Calculated properties

Calculations on MoU$_{5}$ in P6mm, no. 183 with r²SCAN+rVV10 (remark: the magnetic order is undecided) yield a maximum on-site magnetic moment of 0.65 μB, a spontaneous magnetization of 0.04 T, a magnitude of the spin polarisation of the Fermi-level density of states of 6 % and a ferromagnetic stabilization energy relative to the lowest competing magnetic order of 2.1 meV per magnetic atom.

With DD-r²SCANH with spin-orbit coupling, we obtain for Mg$_{3}$GeSb$_{4}$B$_{4}$F$_{34}$ in P1, no. 1 a difference between the lowest direct and fundamental band gaps (E$_{dir}$ − E$_{g}$) in DD-r2SCANH of 0.04 eV.

Calculations on Rh2O3(II)-type Fe$_{2}$O$_{3}$ with r²SCAN+U yield a magnetic moment of 0.0 Bohr magnetons per atom. As measured, Fe2O3 (γ) has a saturation moment per atom of 0.46 μB.

Calculations on InLa$_{4}$O$_{3}$ in P6$_{3}$/mmc, no. 194 with DFT-r2SCAN yield an avg. imaginary dielectric constant from band-to-band transitions (800–2500 nm) of 38.7, an average C$_{abs}$/V of a small sphere in water (λ = 700–1350 nm) of 6.7 μm² per μm³ and an average C$_{abs}$/V of a small sphere in water (λ = 400–700 nm) of 39.6 μm² per μm³.

With DFT-r2SCAN, we obtain for Al$_{2}$Fe$_{2}$SiTe$_{2}$ in P2$_{1}$/m, no. 11 a magnetic moment of 0.0 Bohr magnetons per atom.

With Meep, on r²SCAN+U with the gap of HSE06, we obtain for TiCuO$_{3}$ in P$\bar{1}$, no. 2 (gap: HSE06, wavelength: 193, period: 100, width: 27, height: 150) a WGP ER (λ = 193 nm) of 38.2 dB and a transmittance of the wire-grid polariser at a wavelength of 193 nm of 35 %.

With DFT-r2SCAN, we obtain for the (0001) BeMgBN surface in P6$_{3}$/mmc, no. 194 a vacuum work function of 2.7 eV.

Calculations on SnMg$_{6}$Ca$_{2}$P$_{6}$ in R$\bar{3}$, no. 148 with DFT-r2SCAN yield a heat of formation of -0.9 eV per atom.

Calculations on the (401) Al$_{2}$Ni$_{2}$O$_{7}$ surface in C2/m, no. 12 (no spin) with DFT-r2SCAN yield a γ$_{surf}$ of 0.9 J/m2.

With r²SCAN+rVV10, we obtain for BiIn$_{2}$K$_{2}$As in P4/nmm, no. 129 a volume per atom of 34 Å³ per atom.

Calculations on NaGaAs4 in Pnma with r²SCAN+rVV10 yield a K$_{0}$ of 38 GPa.

Calculations on Al$_{2}$Si$_{2}$O$_{7}$ in P2$_{1}$/c, no. 14 with DFT-r2SCAN yield a calculated density of 3.22 g/cm^3, a decomposition energy ΔE$_{d}$ (compound minus competing phases) of 37 meV atom⁻¹ and an E$_{coh}$ per atom of 6.43 eV per atom. In experiments on Al2Si2O7 (metakaolinite), the density is 2.6 g/cm³ (298 K).